monoclinic HfO2 in P21/c, S on O's site next to Sn on Hf's site, charge +1, spin 1/2, on the O site with 3 Hf at a mean 2.08 Å, about C1 symmetry, nucleus: O with 2 Hf at 2.08 to 2.09 Å, 1 Sn at 2.22 Å and 1 S at 2.37 Å, 2.37 Å from the atom with the most spin | r2SCAN on HSE06 geometries (remark: this charge is never the stable one) | quadrupole coupling eQVzz/h of ¹⁷O -4.20 MHz | net spin on the atom (in its Voronoi cell) 0.333 electrons
α-Al2O3, N-Ge pair (NO–GeAl), charge -1, spin 1/2, about C1 symmetry, nucleus: O with 3 Al at 1.82 to 1.98 Å and 1 Ge at 1.98 Å, 1.98 Å from the atom with the most spin, mean of 2 alike | r2SCAN on HSE06 geometries (remark: this charge is never the stable one) | quadrupole coupling eQVzz/h of ¹⁷O 2.16 MHz | net spin on the atom (in its Voronoi cell) 0.103 electrons
m-ZrO2, F-Ga pair (F_i–Ga_Zr), charge -1, spin 1/2, about C1 symmetry, nucleus: O with 3 Zr at 2.05 to 2.11 Å, 4.59 Å from the atom with the most spin | r2SCAN on HSE06 geometries (remark: this charge is never the stable one) | quadrupole coupling eQVzz/h of ¹⁷O -0.65 MHz | net spin on the atom (in its Voronoi cell) 0.022 electrons
alpha-quartz GeO2 in P3121, Al on Ge's site next to F on O's site, charge +1, spin 1/2, about C1 symmetry, nucleus: O with 1 Al at 1.69 Å and 1 Ge at 1.73 Å, 2.76 Å from the atom with the most spin | r2SCAN on HSE06 geometries (remark: HSE06, which gave the structure, may spread the hole too far) | quadrupole coupling eQVzz/h of ¹⁷O -4.80 MHz | net spin on the atom (in its Voronoi cell) 0.132 electrons